RPBE predicts that Zr diffusion along the coincidence interface of Cu(111) with Si-terminated 3C-SiC(111) (matched at 13:9 surface cells, rotated by 13.9°, SiC strained by -1.4% and -1.4%) (remark: the same calculation in r2SCAN missed its lab check; an idealized interface; may depend on the cell's width) has an energy of the Zr_Cu–v_Cu pair above the most favourable Zr configuration there of 0.62 eV.